Simulation summary

The reaction Ta-O + H2 → Ta-H + H-O of one molecule with one Ta-O bond in a-Ta2O5 (a single typical 2.02 Å bond between the attacked Ta (bound to 6 O) and the leaving O (bound to 2 Ta, bond angle 167°)) was studied in PBE0-D3(BJ) on r2SCAN+rVV10 geometries (remark: a learned potential made the glass; reducing the cations instead may be far more favourable; the attacked bond doesn't fully break; a higher saddle may lie on the way), where its theoretical gap of the cell at Γ (at the transition state) equals 4.63 eV.
Within detailed balance with unit sticking on r2SCAN+rVV10//rev-vdW-DF2, cyclo[CH2CH2CH2CH2CH2] adsorbed on Mo(321) (remark: the same calculation in rev-vdW-DF2 missed its lab check on binding energies) is found to have a log10 of the desorption rate constant in s⁻¹ (200 °C) of 8.2, a log10 of the desorption rate constant in s⁻¹ (300 °C) of 9.7 and a log10 of the desorption rate constant in s⁻¹ (400 °C) of 10.7.
HCl adsorbed on Al-terminated RuAl(100) precovered with 20.5 O per nm² (1.07 nm² cell) was studied in RPBE//rev-vdW-DF2 (remark: the same calculation in rev-vdW-DF2 missed its lab check on clean surfaces; the surface itself rearranges; the layer has a lower arrangement that the search missed; may include a further rebuilding of the surface), where its adsorption energy (negative if bound) equals 0.01 eV and its change in adsorption energy from the clean surface (positive if weaker) equals 0.06 eV.
An Al atom (in C4H10AlO; bonded to O and C, and to 2 O of the surface) of the adsorbed product of the step O-H* + AlMe2(OiPr) → O-AlMe(OiPr)* + CH4 on hydroxylated α-Al2O3(0001), with 15.3 bridging OH per nm² (coverage 0.73 per nm²) was studied in r2SCAN on r2SCAN+rVV10 geometries (remark: the product may have lower forms), where its Bader charge of Al (ground state) equals 2.43 e, its Bader charge of Al (with the core hole, counting its charge) equals 2.75 e and its adsorbate's gain of Bader electrons with the core hole (which overstates the charge transfer) equals 0.28.
Within HSE06-D3(BJ)//r2SCAN+rVV10, the etch step (*Ge)3GeH + H2O(g) + NH3(g) → (*Ge)3Ge(OH) + H2(g) + NH3(g) (H2O replacing H, with NH3 as the proton's relay) on H-Ge(111) surface with each top Ge atom singly terminated (1.25 nm² surface cell) (remark: r2SCAN+rVV10 missed its lab check on barriers) is found to have an activation barrier (from the adsorbed state) of 1.45 eV, a transition-state energy (relative to the separated reactants) of 0.90 eV and a reverse barrier (from the adsorbed products) of 1.11 eV.
Within ωB97X-D3(BJ), the gas-phase addition WOF4 + SiH2Cl2 → W(SiH2ClO)ClF4 is found to have a Hirshfeld charge on the W in the first reactant of 1.01 e, a Si-Cl distance (reacting bond in the second reactant) of 2.04 Å, a Si-Cl Mayer bond order (reacting bond in the second reactant) of 1.18 and a Hirshfeld charge on the Si in the second reactant of 0.35 e.
Ti_i in monoclinic tetraboron carbide [Cm, monoclinic] was studied in DD-RSH-CAM, where its distance from the Ti atom to its nearest neighbour, B (charge -2) equals 2.02 Å.
A Si dangling bond (backed by two Si and one Ge, a centre of the Pb family) near the interface of SiO2/Si0.75Ge0.25(001) strained to Si (0.9 Å into the Si0.75Ge0.25 from interface 1, total charge 0, reaction: Si• + H2 → Si-H + H) was studied in LC-ωPBE + transition-state theory with a kT/h prefactor (remark: one path at one site in one model; the released atom ends up bonded, not free; the same calculation in HSE06 missed its lab check), where its log10 of the zero-point-corrected forward rate per second (at 125 °C) equals 2.2 and its log10 of the zero-point-corrected forward rate per second (at 400 °C) equals 6.8.
the first intermediate in the aqueous cleavage of the Si-Si bond of Si(SiH3)2(OH)-SiH3 (a cluster model of silicon) by NH2O⁻ (3 further explicit waters, etchant at 1 mol/L, associative path; at this point: adduct) was studied in B3LYP-D4/C-PCM, where its Si-Si distance (bond to the leaving group) equals 2.352 Å.
Within r2SCAN+rVV10, wurtzite AlN(0001) sandwiched between short-circuited Mo-terminated MoN(0001) electrodes (t = 8 cation planes, MoN (NiAs type) strained to film, abrupt, single-domain, planes numbered along +P) (remark: not checked against measurements) is found to have a mean cation Bader charge in cation plane 1 of 2.39 e, a mean cation Bader charge in cation plane 2 of 2.40 e, a mean cation Bader charge in cation plane 3 of 2.40 e, a mean cation Bader charge in cation plane 4 of 2.40 e, a mean cation Bader charge in cation plane 5 of 2.40 e and a mean cation Bader charge in cation plane 6 of 2.40 e.
Sr-site-substituted SrTiO3 in the perovskite structure (4 Ca per 8 f.u.) (one quasi-random cell, (110) film at -2% biaxial strain, space group Pm) was studied in LDA (remark: not checked against measurements; the perovskite cell's tilts and polarity may come from its cation order; for one orientation of the dopants), where its strain energy relative to the stress-free cell equals 48.1 meV per formula unit.
Within r²SCAN, an In atom (neighbours O at 2.06, 2.07, 2.10 and 2.15 Å; H at 1.87 Å; nearest metal In at 3.32 Å; 1.87 Å from the defect) at an O vacancy holding one H (charge -1; as H on metal; the missing O was bonded to 3 In and 1 Ga; nearest metals Ga at 1.6 Å, In at 1.7 Å, In at 2.3 Å, In at 2.5 Å and Ga at 3.7 Å) in non-crystalline In–Ga–Zn oxide with [In]:[Ga]:[Zn] = 3:2:1 (remark: not checked against measurements; a learned potential made the glass; it may ionize in a larger cell; metals trap two of the electrons, and in HSE06 such forms are almost never as stable as charge +1; without the cell's charged background, about 0.2 eV higher per unit of positive charge; with the core hole its sign may differ) is found to have an initial-state In 1s binding-energy shift (relative to its element's mean in the defect-free film) of 0.06 eV and an initial-state In 1s binding-energy shift (relative to the same atom without the defect) of -0.28 eV.
A surface Hf atom (bonded to 5 O, and to O of the adsorbate; 0.9 Å below the adsorbate-free surface's top heavy atom; one of 2 alike) beside reacted H2O (split into OH (on Hf) and H (on O)) on clean m-HfO2(001) (areal coverage of 0.95 per square nanometer) was studied in r2SCAN on r2SCAN+rVV10 geometries (remark: the surface is metastable, as it has a lower form; other products may be lower), where its Bader charge of Hf (ground state) equals 2.63 e, its Bader charge of Hf (with the core hole, counting its charge) equals 2.77 e and its range of the initial-state Hf 4f7/2 shifts over the like atoms (highest less lowest) equals 0.25 eV.
Within ωB97M(2)//PBE0-D3(BJ), gaseous NiCl2(PMe3)2 (remark: a ground state's spin is unsure) is found to have an energy of the triplet relative to the singlet of 88.7 kJ/mol.
Ba_Si in elemental silicon-I was studied in r²SCAN (remark: may be far off, from a poor partition), where its Bader charge of the Ba atom (defect charge +1) equals 1.13 e, its Bader charge of the Ba atom (defect charge 0) equals 1.09 e and its Bader charge of the Ba atom (defect charge -1) equals 1.11 e.
Within r2SCAN+rVV10, a proton bound to O at the 180° domain wall on (100) in tetragonal BaTiO3 (biaxially clamped to SrTiO3 along a and b, defect charge state +1, located at (0.5, 0, 0.5) of the paraelectric parent cell, periodic wall area 65 Å² per defect, wall moved without bending) (remark: not checked against measurements; the path didn't fully converge; uncorrected for its images' field, which can attract the wall) is found to have a barrier for the wall to step through the defect (easier direction) of 0.397 eV, a barrier for the wall to step through the defect (harder direction) of 0.397 eV, a highest overall climb for the wall to pass the defect (easier direction) of 0.397 eV and a highest overall climb for the wall to pass the defect (harder direction) of 0.397 eV.
EtOH adsorbed on amorphous SiO2 with 2.1 OSiMe3 and 2.1 OH per nm² (coverage 0.69 per nm², intact) was studied in r2SCAN+rVV10 (remark: distant slab atoms move, so it may depend on the cell's size; one small patch, and a learned potential made the glass; the surface is metastable, as it has a lower form), where its shortest hydrogen bond (O-H···O, from the surface's H to the acceptor) equals 1.63 Å, its largest change in O-H bond length on adsorption equals 0.013 Å and its largest change in C-O bond length on adsorption equals 0.010 Å.
Within r²SCAN, an O atom (bonded to 3 Ga; 2.68 Å from the defect) at interstitial H (charge -1; as H on metal; nearest metals Ga at 1.5 Å, Ga at 2.9 Å, Ga at 2.9 Å, Ga at 3.0 Å and Ga at 3.0 Å) in amorphous Ga2O3 (remark: not checked against measurements; a learned potential made the glass; usually not the lowest form at this charge; includes a lasting rearrangement of the glass; without the cell's charged background, about 0.2 eV higher per unit of positive charge; with the core hole its sign may differ) is found to have an initial-state O 1s binding-energy shift (relative to its element's mean in the defect-free film) of 0.03 eV and an initial-state O 1s binding-energy shift (relative to the same atom without the defect) of -0.06 eV.
Within r2SCAN+rVV10//rev-vdW-DF2, CH3OH* dissociation into CH3* and OH* on Rh(111) with 6.0 preadsorbed CO per nm² (surface cell area 1.01 nm²) (remark: the same calculation in rev-vdW-DF2 missed its lab check on clean surfaces' barriers; the slab's lower magnetic state isn't used) is found to have an activation barrier from the adsorbed reactant of 1.72 eV, a reverse activation barrier from the separately adsorbed products of 1.65 eV, an energy of the transition state relative to the gas-phase reactant of 0.42 eV and an energy of the transition state less that on the clean surface, both relative to the gas of -0.68 eV.
The reaction N-H* + MoCl5 → N-MoCl4* + HCl at a full inhibitor layer of butylamine (bound by BuNH2 → C4H11N*; 1.7 per nm²) on amorphous Si3N4 with 4.3 NH2 and 4.3 NH per nm² (1.16 nm² cell) was studied in HSE06-D3(BJ)//r2SCAN+rVV10 (remark: not checked against measurements; its edge-sharing tetrahedra may be unusually reactive; its electronic state is in doubt; one patch of a glass that a learned potential made; the separated products may be too high; the slab has a lower form), where its reaction energy (from the separated reactants to the separated products) equals -1.70 eV.
the PtS2/PtS2 bilayer in AbC CbA registry with the top layer rotated in plane by 180° (+2% in-plane biaxial strain, sites labeled bottom to top, uppercase for anions and lowercase for cations) was studied in LDA (remark: not checked against measurements), where its energy relative to AbC AcB stacking equals 126.84 meV per unit cell and its interlayer spacing between the facing atomic planes equals 3.631 Å.
Within LAK on r2SCAN geometries, an O atom (bonded to 2 In and 2 Zn; 2.78 Å from the defect) at interstitial H (charge +1; as a hydroxyl; nearest metals Zn at 2.4 Å, Zn at 2.5 Å, In at 2.5 Å, Zn at 2.5 Å and Ga at 2.6 Å) in non-crystalline In–Ga–Zn oxide with [In]:[Ga]:[Zn] = 5:1:6 (remark: such values missed their lab check; a learned potential made the glass) is found to have a quadrupole coupling C_Q of ¹⁷O of 1.21 MHz.
Within HSE06 on r2SCAN geometries, a Ga atom (bonded to 5 O; 2.92 Å from the defect) at interstitial H (charge -1; as H on metal; nearest metals Zn at 1.7 Å, Ga at 1.9 Å, Zn at 2.6 Å, Ga at 2.9 Å and In at 3.0 Å) in amorphous In-Ga-Zn oxide (In:Ga:Zn = 1:2:1) (remark: such values missed their lab check; a learned potential made the glass; usually not the lowest form at this charge; includes a lasting rearrangement of the glass) is found to have a quadrupole coupling C_Q of ⁷¹Ga of 15.8 MHz.
solid Ga(acac)(Me)2 (molecular crystal, space group P-1, 2 formula units per primitive cell, hypothetical packing copied from the In analogue) was studied in rev-vdW-DF2 (remark: this method missed its lab check on differences between like compounds; this functional's sublimation energies depend on the pseudopotentials), where its static sublimation energy (no vibrations) equals 79.0 kJ/mol, its sublimation enthalpy at 298 K equals 73.3 kJ/mol, its energy to separate the crystal into unrelaxed molecules equals 81.8 kJ/mol and its energy change of a free molecule on relaxing from its shape in the crystal equals -2.8 kJ/mol.
Within r²SCAN, wurtzite GaN with Y on 41.7% of the cation sites (stress-free, one quasi-random Ga28Y20N48 cell, uniform polarization reversal through the layered hexagonal structure) (remark: the same calculation in r2SCAN+rVV10 missed its lab check; real films switch at far lower fields) is found to have an intrinsic coercive field from the path's steepest slope (forward) of 17.9 MV/cm and an intrinsic coercive field from the path's steepest slope (backward) of 20.9 MV/cm.
Within HSE, N on C's site next to a vacancy of C in C [Fd-3m] (charge -1, spin 1, about C3v symmetry, nucleus: C with 4 C at 1.50 to 1.56 Å, 1.5 Å from the atom with the most spin, mean of 6 alike) is found to have a principal ¹³C hyperfine value (smallest in size) of -4.99 MHz, a principal ¹³C hyperfine value (middle in size) of -7.90 MHz, a principal ¹³C hyperfine value (largest in size) of -8.26 MHz and a core-polarization part of the isotropic ¹³C hyperfine coupling of 0.75 MHz.
the tetragonal (P42/nmc) phase of Hf0.5Zr0.5O2 doped with Gd on 6.25% of cation sites, with 1.56% of the O sites vacant for charge compensation (film constrained in plane to the (111) net of the polar phase, biaxially strained by -2%, own lowest-energy orientation, alloy modeled by one Hf15Zr15Gd2O63 SQS) was studied in r2SCAN+rVV10 (remark: the tetragonal cell is distorted, and is tetragonal only on average), where its effective coordination number of O equals 3.3 and its mean bond length of O equals 2.143 Å.
Within rev-vdW-DF2, CH2OH adsorbed on a (0001) ruthenium surface already carrying 1.3 ethylcyclopentadienyl ligands per square nanometer (surface cell area 1.59 nm²) (remark: this method missed its lab check on clean surfaces) is found to have a formation energy (against CH4(g), H2O(g) and H2(g)) of 0.85 eV.
an isolated neutral C–S atom pair (lowest-energy electronic solution found, classical scattering integral over the repulsive part of the pair potential, energy as ECM) was studied in scalar-relativistic CCSD(T) (remark: not checked against measurements; the basis may hold a barely bound electron too tightly), where its momentum-transfer cross section (at 3000 eV) equals 0.153 Å².
Within r²SCAN, an O atom (bonded to 4 In; 3.44 Å from the defect) at interstitial H (charge -1; as a hydroxyl; nearest metals Zn at 2.5 Å, In at 2.6 Å, In at 2.7 Å, In at 3.4 Å and In at 3.6 Å) in non-crystalline In–Ga–Zn oxide with [In]:[Ga]:[Zn] = 10:1:1 (remark: not checked against measurements; a learned potential made the glass; it may ionize in a larger cell; metals trap two of the electrons, and in HSE06 such forms are almost never as stable as charge +1; includes a lasting rearrangement of the glass; without the cell's charged background, about 0.2 eV higher per unit of positive charge; with the core hole its sign may differ) is found to have an initial-state O 1s binding-energy shift (relative to its element's mean in the defect-free film) of -0.19 eV and an initial-state O 1s binding-energy shift (relative to the same atom without the defect) of 0.01 eV.
Mg(SH)⁻ formation through loss of neutral SH in DEA to gaseous Mg(SH)2 was studied in CCSD(T)//ωB97X-D3(BJ) (remark: not checked against measurements), where its thermochemical threshold energy at 0 K equals 2.11 eV.
An In atom (neighbours O at 2.04, 2.11, 2.12, 2.13 and 2.46 Å; nearest metal In at 3.33 Å; 2.45 Å from the defect) at an O vacancy (charge +1; the missing O was bonded to 2 In, 1 Ga and 1 Zn; nearest metals Ga at 1.9 Å, In at 2.4 Å, In at 2.5 Å, Zn at 2.5 Å and In at 3.6 Å) in non-crystalline In–Ga–Zn oxide with [In]:[Ga]:[Zn] = 3:1:1 was studied in LAK on r2SCAN geometries (remark: not checked against measurements; a learned potential made the glass; it may ionize in a larger cell; the isotropic part lacks core polarization; this form is never the stable one in HSE06), where its isotropic ¹¹⁵In hyperfine coupling equals 150 MHz, its principal ¹¹⁵In hyperfine value (smallest in size) equals 148 MHz, its principal ¹¹⁵In hyperfine value (middle in size) equals 149 MHz and its principal ¹¹⁵In hyperfine value (largest in size) equals 154 MHz.